Formula  Case  Method  Remark  Result
low-density a-InGaZnO4 model with ρ = 4.75 g·cm⁻³  Ga atom (neighbours O at 1.81, 1.86, 1.86 and 1.88 Å; nearest metal Ga at 3.12 Å), defect-free, quenched sample 1  HSE06 ΔSCF on r²SCAN geometries  not checked against measurements; a learned potential made the glass  Ga 2p chemical shift in binding energy, referenced to the average of all Ga sites in the defect-free film 0.00 eV
monoclinic gallium oxide  S_O-O_i, charge 0, on the O site with 3 Ga at 1.84 to 1.94 Å, atom: Ga with 3 O at 1.81 to 1.82 Å and 1 S at 2.25 Å, 2.3 Å from the defect  PBEsol ΔSCF on r²SCAN geometries  such values missed their lab check, which had only other elements  Ga 2p BE shift referenced to the same crystallographic site in the pristine host 0.35 eV; Ga 2p core-level shift with respect to the site-averaged pristine bulk value 0.42 eV
amorphous oxide with a metal composition of In:Ga:Zn = 2:1:1  Ga atom (neighbours O at 1.81, 1.82 and 1.91 Å; H at 1.57 Å; nearest metal Ga at 2.85 Å; 1.57 Å from the defect) at an O vacancy holding two H (charge 0; as two H on metals; the missing O was bonded to 1 In, 1 Ga and 2 Zn; nearest metals In at 1.9 Å, Ga at 2.0 Å, Zn at 2.1 Å, Zn at 2.2 Å and Zn at 3.6 Å)  r²SCAN ΔSCF  not checked against measurements; a learned potential made the glass  Ga 2p chemical shift in binding energy, referenced to the average of all Ga sites in the defect-free film 0.00 eV
amorphous oxide with a metal composition of In:Ga:Zn = 1:3:2  Ga atom (with a share of the trapped electrons; neighbours O at 1.89, 1.90 and 1.99 Å; nearest metal Ga at 2.45 Å; 3.46 Å from the defect) at interstitial H (charge -1; as a hydroxyl; nearest metals Ga at 2.4 Å, Zn at 2.7 Å, Ga at 2.9 Å, In at 3.1 Å and In at 3.2 Å)  r²SCAN ΔSCF  not checked against measurements; a learned potential made the glass; metals trap two of the electrons, and in HSE06 such forms are almost never as stable as charge +1; includes a lasting rearrangement of the glass; without the cell's charged background, about 0.2 eV higher per unit of positive charge  Ga 2p chemical shift in binding energy, referenced to the average of all Ga sites in the defect-free film -0.17 eV